Computed values

- a-SiO2 with CH3 bonded to surface Si at 4.1 groups/nm², B atom (in BCl2; bonded to 2 Cl, and to C of the surface) of reacted BCl3 (split into CH3BCl2 (with CH3 from the slab, with no bond to the surface) and Cl (on Si)), adsorbate coverage of 0.69 per nm²: r2SCAN ΔSCF on r2SCAN+rVV10 geometries (remark: not checked against measurements; one small patch, and a learned potential made the glass; other products may be lower) B 1s chemical shift referenced to the boron atom bonded to 3 Cl in the free BCl3 molecule -2.30 eV, initial-state contribution to the B 1s core-level shift relative to B bonded to 3 Cl in gas-phase BCl3 -1.92 eV, final-state component ΔE_final of the B 1s shift from B bonded to 3 Cl in BCl3 gas -0.38 eV
- h-boron nitride, V(B)–V(N) pair, at the measured lattice, charge 0, atom: B with 3 N at 1.45 to 1.54 Å, 2.1 Å from the defect: HSE06 ΔSCF on r2SCAN geometries (remark: such values missed their lab check, which had only other elements) B 1s binding energy shift with respect to the pristine bulk 0.94 eV
- β-silicon nitride, B(Si)–C(N) pair, charge 0, on the N site with 3 Si at 1.73 Å, atom: B with 3 N at 1.58 to 1.63 Å and 1 C at 1.75 Å, part of the defect: r2SCAN ΔSCF (remark: such values missed their lab check, which had only other elements) ΔEB(B 1s) relative to B_Si (q = -1) -0.04 eV, B 1s BE shift due to initial-state effects, relative to the B-on-Si defect at q = -1 0.12 eV, B 1s XPS shift due to final-state effects (referenced to boron substituting for silicon in the -1 charge state) -0.16 eV